First-principles data

Within HSE06, hydrogen interstitial defect in amorphous In-Ga-Zn oxide of metal composition In:Ga:Zn = 3:1:1 (mean over 8 sites with 1 In + 1 Zn around the site, Fermi level at the conduction band minimum, against ½H2) (remark: a learned potential made the glass; not checked against measurements) is found to have a formation energy (charge -1, counting only the hydride at -1) of 1.45 eV. Within ωB97M-V//r²SCAN+rVV10, SiMe3(NMe2) adsorbed on Si0.5Ge0.5(100)-(2×1), with one Cl on each dimer atom (molecularly adsorbed at 0.82 per nm²) (remark: not checked against measurements; one random arrangement of the alloy) is found to have an adsorption energy (negative if bound) of -0.51 eV.